Calculated properties

## InTa₄C₂As (space group P6̄m2)
MS-B86bl results
average DOS within approximately ±0.2 eV of the Fermi level: 0.365 states/eV per atom

## IrO3 (space group R-3c)
LAK results
average DOS within approximately ±0.4 eV of the Fermi level: 0.528 states/eV per atom

## Sc₅S₆ (space group C2/m)
LDA results
average DOS within approximately ±0.4 eV of the Fermi level: 0.421 states/eV per atom

## Sc2Pd2Ge3 (space group Cmcm)
HSE results
remark: doubtful: it includes the strain energy of another functional's geometry
enthalpy of formation: -0.9 eV/atom

## Ag₂SiS₃ (space group Cmc2₁)
PET-MAD-S 1.6 (machine-learned potential) results
lowest optical phonon frequency at Γ (imaginary shown as negative): 14.74 cm^-1

## Ga2AlB2N5 (space group Imm2), +5.4% shear strain between [010] and [001]
r²SCAN results
average nearest-neighbor distance ⟨dNN⟩: 1.686 Å
minimum first-shell coordination distance d_min of Ga: 1.890 Å
distance from gallium to the furthest atom in its first coordination sphere: 1.945 Å

## CdGeIn₂O₅ (space group P3m1), keeping the CdGeGa₂O₅ lattice
HSE results
computed minimum direct band gap: 2.241 eV

## SnZnSe2 (space group P3m1)
PBEsol+D3(BJ) results
volume: 25 Å³ per atom

## Co₂LiSi (space group Fm3̄m)
PBEsol+SOC results
average DOS within approximately ±0.2 eV of the Fermi level: 0.600 states/eV per atom

## CH₃N₃O₂Se (space group P1̄)
HISS results
remark: doubtful
me*: 3.37 m₀

## tetragonal CHN, external pressure of 1 GPa
r2SCAN+D4 results
remark: doubtful
me*: 1.61 m₀

## PtCs₄O₄ (space group C2/m)
MACE-MPA-0 (machine-learned potential) results
volume: 26 Å³ per atom

## ZnPdRuSr₂ (space group Imm2)
MACE-MPA-0 (machine-learned potential) results
GH: 23.98 GPa
aggregate Young's modulus Y (VRH): 62.44 GPa
νH: 0.302
longitudinal wave velocity of the polycrystalline aggregate: 3.680 km/s
polycrystalline shear wave velocity: 1.961 km/s
Debye temperature ΘD from the average sound velocity: 226.6 K

## Ga₂CuFe (space group P4/mmm), -2.4% [001] uniaxial strain
PBEsol+DMFT results
largest long-lived d-shell local moment in the paramagnetic state: 1.012 μB
largest instantaneous d-shell magnetic moment: 1.905 μB
QP mass enhancement: 2.541

## Pt₃SnS₈ (space group C2/m), under biaxial strain of -2.4% in the (100) plane
r2SCAN+rVV10 results
distance from platinum to the furthest atom in its first coordination sphere: 2.388 Å
strain along the (100) plane normal: 3.998 %

## hcp tin (space group P6₃/mmc)
r²SCAN results
average DOS within approximately ±0.2 eV of the Fermi level: 0.491 states/eV per atom
average Fermi velocity: 13.00 10⁵ m/s